Calculated properties

Sb ad-cluster of 2 atoms on Mo(110), lowest form found, unreacted with the surface
functional: PBEsol
remark: the same calculation in r2SCAN+rVV10 missed its lab check
energy released per atom when isolated adatoms aggregate into the cluster (positive if exothermic): -0.08 eV
energy required to detach a single atom from the cluster onto the bare surface as an isolated adatom: -0.16 eV
energy released per atom on forming the adsorbed cluster from free gas-phase atoms (positive if exothermic): 4.95 eV

otherwise H-covered Si(001)-(2×1) with SB steps (rebonded), reaction GeH3CH3(g) → GeH2CH3* + H* (dissociative adsorption) at two neighbouring rebonded atoms at a step's foot (bare Si and bare Si), 4.73 nm² cell
functional: HSE06-D3(BJ)//r2SCAN+rVV10
remark: not checked against measurements
energy of adsorption before reaction, with negative values for bound states: -0.53 eV
product energy referenced to the separated reactants: -2.82 eV

aminated (001) face of monoclinic-phase HfO2 carrying 3.8 bridge-bonded NH2 and 3.8 bridge-bonded OH per square nanometer, after adsorbing 3.8 molecules of HCl per square nanometer, reaction HCl(g) → HCl(surface, split or whole), 1.05 nm² cell
functional: rev-vdW-DF2//r2SCAN+rVV10
remark: not checked against measurements; a rebuilt layer, which a real surface needn't reach; the starting surface has a lower form
mean energy of reaction for building up this coverage from zero: -1.68 eV
mean differential reaction energy over the coverage step from 1.9 per nm² to this coverage: -1.48 eV

gas-phase reaction W(CF3)F5 → WF5 + CF3
functional: a collision-limit estimate on CCSD(T)//PBE0-D3(BJ)
remark: not checked against measurements
log₁₀ of the upper-bound high-pressure-limit rate coefficient in s⁻¹ at 200 °C: 1.8
log₁₀ of the upper-bound high-pressure-limit rate coefficient in s⁻¹ at 300 °C: 4.9
log₁₀ of the upper-bound high-pressure-limit rate coefficient in s⁻¹ at 400 °C: 7.1

α-cristobalite SiO2(101) slab with single (Q3) silanols at a coverage of 4.9 nm⁻², C atom (in CH2O; bonded to 2 H and O, and to O of the surface) of reacted HCHO (turned into CH3O2 (with OH from the slab, on Si)), coverage 0.61 per nm²
functional: r2SCAN ΔSCF on r2SCAN+rVV10 geometries
remark: not checked against measurements; other products may be lower
C 1s core-level shift with respect to gaseous HCHO (its C bound to 2 H and O): -0.67 eV
initial-state part of the C 1s shift (relative to C bonded to 2 H and O in gaseous HCHO): 0.74 eV
final-state (screening) part of the C 1s shift (relative to C bonded to 2 H and O in gaseous HCHO): -1.41 eV

gaseous ZrClBr2, name: dibromochlorozirconium
functional: B2GP-PLYP-D3(BJ)//ωB97X-D3(BJ)
remark: not checked against measurements; a ground state's spin is unsure
adiabatic EA: 1.38 eV
vertical detachment energy of the anion: 1.65 eV

Ru(0001)-p(2×2)-O (θ = 1/4, hcp sites), Cl atom (in Cl2Ge; bonded to Ge, and to Ru of the surface) of reacted GeCl4 (split into Cl2Ge (on O and Ru) and 2 × Cl (on Ru)), coverage 0.99 per nm²
functional: r2SCAN ΔSCF on r2SCAN+rVV10 geometries
remark: not checked against measurements; other products may be lower
Cl 2p3/2 CLS vs. Ge-bonded Cl in gas-phase GeCl4 (WF of the adsorbate-free surface added): -3.14 eV
initial-state contribution to the Cl 2p3/2 core-level shift relative to Cl bonded to Ge in gas-phase GeCl4, with the work function of the adsorbate-free surface added: -0.25 eV
core-hole screening part of the Cl 2p3/2 CLS relative to Cl bonded to Ge in an isolated GeCl4 molecule, with the pre-adsorption surface work function added to the binding energy: -2.89 eV

clean m-ZrO2(-111), Mo atom (bonded to 2 O and 2 Cl, and to 2 O of the surface) of intact adsorbed MoO2Cl2, coverage 0.75 per nm²
functional: r2SCAN ΔSCF on r2SCAN+rVV10 geometries
remark: its lab check passed, but had no case like this; its calibration, in a metal, may not carry over; at best metastable, as a reacted form is lower; less sure, as electrons probably drifted into a level that the hole pulls down; functionals disagree widely; less sure for a transition metal in a compound
Mo 3d5/2 XPS binding energy referred to the vacuum level of the surface before adsorption and calibrated to a single measured peak: 237.38 eV

bixbyite In2O3 (Ia-3), Ga(In) center, S6-symmetric In site, charge +2
functional: HSE06
remark: rough, as an atom is too loosely held to be harmonic
minimum principal value of the onsite force-constant tensor Φ_ii of the gallium atom: 6.2 eV/Å²
middle eigenvalue of the on-site force-constant matrix of Ga: 23.9 eV/Å²
on-site spring constant k_max of gallium in the direction of greatest stiffness: 24.6 eV/Å²

gaseous Cu(acac)(OH2), name: (acetylacetonato)(aqua)copper
functional: PBE0-D3(BJ)//ωB97X-D3(BJ)
remark: not checked against measurements; the double hybrid and the other functionals disagree; a structure keeps a stray imaginary mode
adiabatic ionization energy (AIE): 6.51 eV

cubic CoSi (P213), (201) slab, outer planes as cut: Co/Si/Si/Si at depths of 0.0/0.2/0.4/0.8 Å
functional: rev-vdW-DF2
remark: not checked against measurements
WF: 4.74 eV
lab value: CoSi (P213): work function = 4.87 eV (polycrystal)

Σ5 (210)[001] symmetric tilt CSL boundary in L1₂ Al3Sc with Al substituted by Cu, one solute atom per 1.12 nm²
functional: PBEsol
remark: not checked against measurements
Rice-Wang embrittlement energy per solute atom, signed negative for embrittlers and positive for cohesion enhancers, solute at its lowest-energy site on either fracture surface: 0.69 eV

extra H atom at an interstitial site near the amorphous Al2O3/amorphous In3GaZn2O8 interface, 2.1 Å into the amorphous In3GaZn2O8 from interface 1, bonded to 1 O at charge +1, bonded to 1 In + 1 Zn at charge -1, Fermi level at the VBM of amorphous In3GaZn2O8, against H2 molecules
functional: HISS
remark: one site in one model; includes a wider rearrangement of the stack; not checked against measurements
formation energy (q = +1): -3.84 eV

gas-phase reaction W(OiPr)5 → WH(OiPr)4 + Me2CO
functional: transition-state theory on ωB97M(2)//PBE0-D3(BJ)
remark: not checked against measurements; the saddle lies below the separated products
log10 k∞ (s⁻¹) at 200 °C: -4.7
log10 k∞ (s⁻¹) at 300 °C: -1.6
log10 k∞ (s⁻¹) at 400 °C: 0.7

amorphous InGaZnO4 of low density (5.24 g/cm³), O atom (bonded to 1 In, 1 Ga and 1 Zn; 3.18 Å from the defect) at an O vacancy holding one H (charge +1; as H on metal; the missing O was bonded to 2 In and 1 Ga; nearest metals Ga at 1.8 Å, In at 2.3 Å, In at 2.4 Å, Ga at 3.3 Å and In at 3.4 Å)
functional: r2SCAN
remark: not checked against measurements; a learned potential made the glass; without the cell's charged background, about 0.2 eV higher per unit of positive charge; with the core hole its sign may differ
initial-state contribution to the O 1s binding energy shift from the average over O atoms in the defect-free film: 0.30 eV
initial-state oxygen 1s core-electron binding energy minus that of the same atom without the defect: 0.43 eV

fcc Cu Σ5 (001) twist grain boundary containing Si, most stable site, one solute atom per 0.64 nm²
functional: r2SCAN
distance between the silicon solute and its closest copper neighbor: 2.32 Å
Q_Bader(Si solute): 0.16 e
atomic volume of the Si solute (Voronoi): 11.7 Å³

gas-phase reaction Ni(vtms)(CO)3 → Ni(CO)3 + SiMe3(vinyl), vtms: vinyltrimethylsilane
functional: a collision-limit estimate on PBE0-D3(BJ)
remark: not checked against measurements; at the collision or kT/h limit
log₁₀ of the upper-bound high-pressure-limit rate coefficient in s⁻¹ at 400 °C: 13.1

amorphous Si3N4 with 4.3 F and 4.3 NH per nm², reaction N-H* + MoF6 → N-MoF5* + HF, 1.16 nm² cell
functional: optB88-vdW//r2SCAN+rVV10
remark: r2SCAN+rVV10 missed its lab check on barriers; its edge-sharing tetrahedra may be unusually reactive; one patch of a glass that a learned potential made; the slab has a lower form
activation barrier relative to the adsorbed state: 0.97 eV
transition-state level, with the zero of energy at the separated reactants: 0.50 eV

gas-phase dissociative ionization e⁻ + GeMe3(Me-amd) → GeMe3 + Me-amd⁺ (rearranged) + 2 e⁻, Me-amd: N,N'-dimethylacetamidinato
functional: r2SCAN-D4//ωB97X-D3(BJ)
remark: not checked against measurements
0 K thermochemical threshold energy: 11.35 eV

cubic BN (F-43m), Vac(B)-Vac(N) pair, charge +2, spin 1, about C3v symmetry, nucleus: B with 4 N at 1.56 to 1.57 Å, 3.86 Å from the atom with the most spin, mean of 6 alike
functional: DD-PBE0 on HSE06 geometries
isotropic ¹¹B hyperfine coupling constant: 0.62 MHz
dipolar hyperfine coupling T of ¹¹B (A∥ = a_iso + 2T): 0.41 MHz
boron-11 quadrupole coupling constant (QCC): 0.08 MHz
net unpaired spin inside the atomic Voronoi polyhedron: 0.004 electrons

decomposition of adsorbed AlF to Al and F adatoms over aluminum-terminated Al3Ti(110)
functional: r2SCAN+rVV10//rev-vdW-DF2
remark: this method puts whole depositions too far uphill
energy of reaction with all species adsorbed separately: 0.36 eV

gas-phase ion-pair formation e⁻ + TiCpBr2 → TiBr2⁺ + Cp⁻ + e⁻
functional: r2SCAN-D4//ωB97X-D3(BJ)
remark: not checked against measurements
0 K thermochemical threshold energy: 10.14 eV

tungstenite (WS2) (P63/mmc), Mn(i) center, in the growth that favours it most, with chemical potentials relative to the elements of -0.96 eV for Mn
functional: r2SCAN+rVV10 with HSE06 band edges
remark: a lower state may be missing; the defect may not keep this charge in a larger cell; not checked against measurements
defect formation energy of the -1 charge state for E_F at the valence band edge: 5.23 eV

clean C54 TiSi2(001) surface, Cl atom (bonded to Si, and to Ti of the surface; one of 2 alike) of intact adsorbed SiHCl3, coverage 0.64 per nm²
functional: r2SCAN ΔSCF on r2SCAN+rVV10 geometries
remark: not checked against measurements; the thin slab distorts; the surface is metastable, as it has a lower form; at best metastable, as a reacted form is lower
Cl 2p3/2 CLS vs. Si-bonded Cl in gas-phase SiHCl3 (WF of the adsorbate-free surface added): -1.71 eV
initial-state contribution to the Cl 2p3/2 core-level shift relative to Cl bonded to Si in gas-phase SiHCl3, with the work function of the adsorbate-free surface added: 1.01 eV
core-hole screening part of the Cl 2p3/2 CLS relative to Cl bonded to Si in an isolated SiHCl3 molecule, with the pre-adsorption surface work function added to the binding energy: -2.72 eV

AbA CaC AcA-stacked MoS2/MoS2/WS2 heterotrilayer (bottom layer first), sites lettered from the bottom, anions in capitals, strained to a common lattice
functional: rev-vdW-DF2
remark: not checked against measurements
computed electronic band gap: 1.09 eV

a free-standing (10-10) film of 13 cation layers cut from α (corundum, R-3c) Al2O3, indexed on a 4.8 × 4.8 × 13.0 Å cell, bare
functional: r2SCAN+rVV10
remark: not checked against measurements
mean cation–anion bond length in cation layer 7 (numbered from the surface, average of the two faces): 1.897 Å

periclase (MgO), Cl(O) center, charge +1, no free-carrier scattering
functional: PBEsol (partly with r2SCAN force constants) + T-matrix and Boltzmann transport
remark: the same calculation in r2SCAN missed its lab check on dopants that give free carriers; the defect's scattering is probably a little low
defect density threshold for 10% suppression of κ_ph at T = 300 K: 3.6e+19 cm⁻³
defect density threshold for 50% suppression of κ_ph at T = 300 K: 7.5e+20 cm⁻³

Ta2Si (I4/mcm), r2SCAN structure
functional: r2SCAN
Sharvin conductance per unit area through the (001) plane: 0.497 ×10¹⁵ S/m²
Sharvin conductance per unit area through the (100) plane: 0.413 ×10¹⁵ S/m²
Sharvin conductance per unit area through the (110) plane: 0.418 ×10¹⁵ S/m²
Sharvin conductance per unit area through the (101) plane: 0.465 ×10¹⁵ S/m²
Sharvin conductance per unit area through the (111) plane: 0.466 ×10¹⁵ S/m²

gas-phase reaction ZrCp2(NMe2)2 → ZrCp2H(NMe2) + MeN=CH2
functional: transition-state theory on ωB97M(2)//PBE0-D3(BJ)
remark: not checked against measurements
log10 k∞ (s⁻¹) at 200 °C: -9.7
log10 k∞ (s⁻¹) at 300 °C: -5.7
log10 k∞ (s⁻¹) at 400 °C: -2.9

amorphous oxide with a metal composition of In:Ga:Zn = 1:1:4, metal atom (of those within 4 Å) whose 1s level changes most at an O vacancy (charge +2)
functional: HSE06 on r2SCAN geometries
remark: such values missed their lab check; a learned potential made the glass; some sites include a lasting rearrangement of the glass
average magnitude of C_Q(⁶⁷Zn) over 11 such Zn sites: 44.4 MHz
smallest absolute ⁶⁷Zn NQCC (C_Q) of 11 sites with Zn in that position: 19.3 MHz
maximum magnitude of the ⁶⁷Zn quadrupolar coupling constant C_Q over 11 sites where that atom is Zn: 55.6 MHz
⁶⁷Zn NQCC (C_Q) magnitude scatter (1σ, N = 11 Zn sites): 12.3 MHz
size of the quadrupole coupling C_Q of ⁶⁷Zn (mean over the 7 sites where it's bonded to 3 O): 51.3 MHz
size of the quadrupole coupling C_Q of ⁶⁷Zn (mean over the 4 sites where it's bonded to 4 O): 32.4 MHz

a-Ga-Zn-O (Ga:Zn = 2:1) containing an H_i defect, Fermi level at the conduction band minimum, against ½H2
functional: HISS
remark: a learned potential made the glass; not checked against measurements
SD of E_form over sites (charge state +1): 0.28 eV
SD of E_form over sites (charge state -1): 0.41 eV
standard deviation of E_form across sites for q = -1 (only the hydride included at q = -1): 0.38 eV

Si0.5Ge0.5(100)-2×1 with one H saturating the dangling bond of each dimer atom, etch step (*Ge)(*GeH)(*Si)SiF + HF(g) + H2O(g) → (*GeH)(*Si)SiF2 + *GeH + H2O(g) (HF breaking the Si-Ge back bond, with H2O as the proton's relay), at the Si that starts bonded to F at 1.61, Si at 2.36, Ge at 2.39 and Ge at 2.46 Å, whose 2.39 Å bond breaks, 1.22 nm² cell
functional: RPBE//r2SCAN+rVV10
remark: r2SCAN+rVV10 missed its lab check on barriers; a higher saddle may lie on the way; one random arrangement of the alloy; the saddle covers only a later part of the step; the saddle covers only part of the step
reverse activation energy relative to the adsorbed products: 1.20 eV